Simulation summary

* monoclinic zirconium(IV) oxide in #14, (Ga(Zr) + Ga(Zr)) complex, minimum-energy configuration at every charge state: hybrid DFT (HSE06) (remark: not checked against measurements) relaxation volume ΔV_rel of the -2 charge state, Fermi energy at the valence band edge -2.3 Å^3, Ω_rel for q = -2 with EF at the conduction-band minimum -1.2 Å^3, dE_f/dε_∥ ((001) biaxial strain, tension positive, charge state -2, EF = E_VBM) 115 meV/%, strain derivative of the defect formation energy under uniaxial tension along [100], charge state -2, Fermi level at the VBM -38 meV/%